Within LDA, calcium magnesium nitride (Ca6Mg2N) (Fm-3m) is found to have a lowest optical phonon frequency at Γ (imaginary shown as negative) of 48.83 cm^-1.
Within PET-MAD-S 1.6 (machine-learned potential), HgZnS2 (Pna21) (+2% biaxial strain in the (001) plane) is found to have a lowest optical phonon frequency at Γ (imaginary shown as negative) of 27.43 cm^-1.